First-principles data

## amorphous HfO2 with 6.7 OH per nm², carrying the product of O-H* + MoCp2H2 → O-MoH(C5H5)2* + H2, reaction MoH(C5H5)2* + H2 → MoH2(C5H5)* + CpH, 1.19 nm² cell
optB88-vdW//r2SCAN+rVV10 results
remark: not checked against measurements; one patch of a glass that a learned potential made; the reference surface relaxed to a lower form
reaction energy to the adsorbed products, relative to the separated reactants: 0.41 eV
ΔE, separated reactants → separated products: 1.44 eV
overall reaction energy, separated reactants to separated products (annealed surface): 0.94 eV
product desorption energy: 1.03 eV